Calculated properties

α-cristobalite SiO2(101) surface with 4.9 single silanol groups/nm², reaction O-W(NtBu)2(NMe2)* + NH2 → O-W(NtBu)2(NMeCH2)* + NH3 (hydrogen abstraction by a radical; following O-H* + W(NtBu)2(NMe2)2 → O-W(NtBu)2(NMe2)* + HNMe2; the grafted W is bonded to one O of the surface), 1.63 nm² supercell / transition-state theory on RPBE//r2SCAN+rVV10 (remark: not checked against measurements; depends by tenths of an eV on whether the radical is hydrogen-bonded; depends on whether the radical takes a hydrogen bond) / common logarithm of the reaction rate in s⁻¹ per open site under 1 Torr of reactant gas at 100 °C 3.5 / common logarithm of the reaction rate in s⁻¹ per open site under 1 Torr of reactant gas at 200 °C 3.6 / common logarithm of the reaction rate in s⁻¹ per open site under 1 Torr of reactant gas at 300 °C 3.6 / common logarithm of the reaction rate in s⁻¹ per open site under 1 Torr of reactant gas at 400 °C 3.7
2×2 adatom structure of clean Ge(111), reaction SiH2Br2(g) → SiH2Br* + Br* (dissociative adsorption; SiH2Br goes to the Ge rest atom and Br to the Ge adatom) at an adatom and the nearest rest atom (bare Ge and bare Ge), 1.66 nm² surface cell / transition-state theory on rev-vdW-DF2//r2SCAN+rVV10 (remark: r2SCAN+rVV10 missed its lab check on barriers) / common logarithm of the barrier-crossing frequency per free site, in s⁻¹, from the gas at 1 Torr and 300 °C 0.8 / common logarithm of the barrier-crossing frequency per free site, in s⁻¹, from the gas at 1 Torr and 400 °C 0.8 / common logarithm of the barrier-crossing frequency per free site, in s⁻¹, from the gas at 1 Torr and 500 °C 0.8 / lg(k/s⁻¹), adsorbed state → TS, at 300 °C 9.1 / lg(k/s⁻¹), adsorbed state → TS, at 400 °C 9.5 / lg(k/s⁻¹), adsorbed state → TS, at 500 °C 9.8
Cl/Si(111) at a coverage of one Cl on every top-layer Si atom, etch step (*Si)3SiCl + H2O(g) → (*Si)3Si(OH) + HCl(g) (H2O replacing Cl), 1.15 nm² surface cell / transition-state theory on r2SCAN+rVV10 (remark: this method missed its lab check on barriers) / log10 of the elementary-step rate per free surface site in s⁻¹ from the gas at p = 1 Torr and T = 25 °C -14.6 / log10 of the elementary-step rate per free surface site in s⁻¹ from the gas at p = 1 Torr and T = 250 °C -7.7 / log10 of the elementary-step rate per free surface site in s⁻¹ from the gas at p = 1 Torr and T = 600 °C -4.0 / log₁₀[k(25 °C)/s⁻¹] for reaction from the adsorbed complex -8.0